Calculated properties

| Compound | Space group | Case | Functional | Remark | Result |
|---|---|---|---|---|---|
| fluorite-type CoSi<sub>2</sub> | - | - | SCAN | - | near-Fermi-level density of states (DOS, window half-width ≈ 0.2 eV) 0.322 states/eV per atom; mean carrier speed at the Fermi energy 7.881 10⁵ m/s |
| NaAuC2N2 | R-3 | - | DFT-r2SCAN | - | unit-cell parameter a 6.477 Å; unit cell dimension c 25.57 Å; D<sub>calc</sub> 4.376 g cm⁻³; mean nearest-neighbour (NN) spacing 1.524 Å; smallest first-neighbour distance of carbon 1.168 Å; maximum first-shell bond length around carbon 1.168 Å |
| hcp Rh | - | +1.6% axial strain in the [11-20] direction | GFN1-xTB (tight binding) | without LO-TO splitting | highest Γ-point phonon frequency 184 cm^-1 |
| Li2Ni2Ge2O7 | Ama2 | - | DFT-r2SCAN | - | total magnetic moment per atom 0.00 μB/atom |